{"compound": "BeZn3Te4", "space_group": "P-43m, cubic", "system": "ε_biax = -1.5% in the (001) plane", "method": "BLYP+D3(BJ)-ATM", "εs": 10.5}
{"compound": "Mg2Te3O", "space_group": "P21", "method": "DFT (PBEsol)", "computed energy gap [eV]": 0.90}
{"compound": "Cu2PbSTeSe", "space_group": "P21", "method": "r2SCAN meta-GGA", "ΔHf [eV/atom]": -0.24}
{"compound": "W2IrCo", "space_group": "P4/mmm, tetragonal", "method": "BEEF-vdW", "ΔHf [eV/atom]": -0.07}
{"compound": "CaPdAl6", "space_group": "P4/mmm, tetragonal", "system": "ε_biax = -2.4% in the (001) plane", "method": "SG4", "V/N [A^3/atom]": 18.6}
{"compound": "Cs2Rb3H5", "space_group": "C2/m", "method": "r2SCAN meta-GGA", "ΔHf [eV/atom]": -0.24}
{"compound": "LiCa2AgBr6", "space_group": "R3, rhombohedral", "method": "PBEsol+D3(BJ)", "V/N [A^3/atom]": 26.6}
{"compound": "HfZnBi", "space_group": "I4/mmm, tetragonal", "method": "PET-OMat-S (machine-learned potential)", "V/N [A^3/atom]": 22.8}
{"compound": "AgCuAsO4", "space_group": "I-4, tetragonal", "system": "sheared by +3% between the [100] and [001] axes", "method": "HSE06 hybrid DFT", "maximum spin magnetic moment on a single atom [Bohr magnetons]": 0.788, "strain-induced change in total energy [meV atom⁻¹]": 0.787, "shear stress [GPa]": 0.581}
{"compound": "Ta2CrFe", "space_group": "Fm-3m", "system": "+2% biaxial strain in the (001) plane", "method": "HSE06 hybrid DFT", "V/N [A^3/atom]": 14.7}
{"compound": "ordered HfSi0.5Ge0.5O4", "space_group": "C222, orthorhombic", "method": "HSE06 hybrid DFT", "computed minimum direct energy gap [eV]": 5.277}
{"compound": "PdAg3Zn4", "space_group": "P4/mmm, tetragonal", "method": "HSE06 hybrid DFT", "computed energy gap [eV]": 0.00}